Simulation summary

HSE06 ΔSCF on r2SCAN+rVV10 geometries predicts that a Mg atom (bonded to 6 C, and to 2 O of the surface) of intact adsorbed MgCp2 on amorphous InGaZnO4 with 6.9 OH per nm² (coverage 0.86 per nm²) (remark: its lab check passed, but had no case like this; one small patch, and a learned potential made the glass; the surface is metastable, as it has a lower form; partly dissociated, with a bond stretched by over 18%; its calibration, in a metal, may not carry over; a bond of the surface opens) has a Mg 2p3/2 core ionization energy (relative to the vacuum level of the surface with no adsorbate, calibrated using one experimental peak) of 55.42 eV.